Simulation summary

Hf3ZrSSe7 (Cm), 2D slab, 1 layer | PBE+D3(BJ) | formation energy: -1.3 eV per atom
sodium ferrite (P41212), point defect Ni_Fe, 1 in 8 | BLYP | net spin moment of the cell: 2 μB | largest spin moment on one atom: 3.483 μB
MgSnPbBr6 (P312) | PBE (remark: doubtful: it includes the strain energy of another functional's geometry) | energy of mixing from MgSn2Br6 and MgPb2Br6 in the P-31m structure: 0.013 meV/atom
TaNbO5 (Cm), (010) facet, 7.7 Å film | PBEsol (remark: doubtful: it includes the strain energy of another functional's geometry) | surface energy: 0.8 J/m²
Hf2Zr2N3 (R3m), (11-20) facet, 6.4 Å film | PBE | mean distance to the nearest neighbour: 2.123 Å | distance between the film's outermost nuclei: 4.946 Å | shortest distance between two atoms: 2.032 Å
La2CuO4 (Cmce), Ag substituting for Cu, 1 in 4 | r²SCAN+SOC (remark: doubtful: it includes the strain energy of another functional's geometry) | substitution energy: 2.1 eV
HfMoN2 (P-6m2) | PBE+SOC | density of states within about 0.4 eV of the Fermi level: 0.553 states/eV per atom
Sr3HfTi2O9 (Cmmm) | PBEsol | lattice constant a: 5.596 Å | lattice constant b: 16.79 Å | lattice constant c: 3.984 Å
Ti4Co3IrSb4 (P-43m) | PET-OMat-S (machine-learned potential) | transverse speed of sound in a polycrystal: 2.925 km/s | elastic Debye temperature: 371.7 K
Ni4AlAs3 (P-6m2), point defect Ge_Al, 1 in 4 | PBEsol | lattice constant a: 3.603 Å | lattice constant c: 9.798 Å | mean distance from the doped site to its 6 nearest neighbours: 2.370 Å | change in volume per atom: 0.013 %
Sr2TiVO6 (P4/mmm) | PET-OMat-S (machine-learned potential) | volume: 12 Å³ per atom
α-rubidium tetrafluoroaluminate (P4/mbm), point defect Zn_Al, 1 in 4 | MS2 | net spin moment of the cell: 1 μB | largest spin moment on one atom: 0.247 μB
WSSe (P-3m1), sheet, 4 layers | vdW-DF-cx | ionization energy: 4.6 eV
TiTaSi4 (F222), neutral Ti vacancy, 36-atom cell, from the pure elements | r2SCAN | formation energy: 4.0 eV
Sn2ReWS8, 2D slab | PBEsol | work function: 5.6 eV
GeSi15 (Amm2), P substituting for Si (site 10 of 11), 1 in 30 | LDA (remark: doubtful: it includes the strain energy of another functional's geometry) | substitution energy: 0.1 eV
Al2NP (R3m), (11-20) surface, 6.9 Å film | PBEsol | surface energy: 0.6 J/m²
indium(III) arsenide, slab cut parallel to the (110) plane, about 9 Å thick, with Sb for the outermost As | PBE | electron affinity: 3.8 eV
TaWSi4 (Cmmm), (010) facet, 16.0 Å film | optB86b-vdW | work function: 4.4 eV
Si3Ge2Sn (Imm2) | MACE-MPA-0 (machine-learned potential) | formation energy: 0.1 eV per atom
WMoS4 (Pm) | MACE-MPA-0+D3(BJ) (machine-learned potential) | volume: 18 Å³ per atom
W2S3Se (P2/m), 2D slab, 4 layers | rev-vdW-DF2 | electron affinity: 4.0 eV
boron nitride (P-6m2), neutral point defect V_B (site 2 of 2), 48-atom cell, N-rich | r2SCAN (remark: doubtful: it includes the strain energy of another functional's geometry) | formation energy: 7.6 eV
TbLaCo4 (F-43m), neutral La-on-Tb antisite, 24-atom cell, from the pure elements | MACE-MPA-0 (machine-learned potential) | formation energy: 0.2 eV